MnFe8Pt2Pd (Amm2), +4.5% shear strain between [001] and [010]; r²SCAN (remark: not the ground state; doubtful: the cells may differ in a second way, such as a distortion that only some of them made, so their differences needn't come from the stated change); density of electronic states g(E) within roughly 0.4 eV on either side of the Fermi level: 0.642 states/eV per atom
Hf$_2$Sn$_3$S$_2$Se$_8$ (P3m1), +1.5% biaxial strain in the (0001) plane; HSE06+D3; calculated electronic band gap: 1.37 eV